the aqueous cleavage of the Si-O bond of SiF3-OSi(OH)3 (a cluster model of SiO2) by water (helped by HF) (3 further explicit waters, etchant at 1 mol/L, associative path) was studied in ωB97M-V/C-PCM//B3LYP-D4 (remark: this method missed its lab check), where its Gibbs energy barrier at 25 °C (largest rise from the reactants or any minimum reached first, even off the path) equals 56.5 kJ/mol and its log10 of the Eyring rate per bond in s⁻¹ (25 °C, 1 mol/L of etchant) equals 2.9.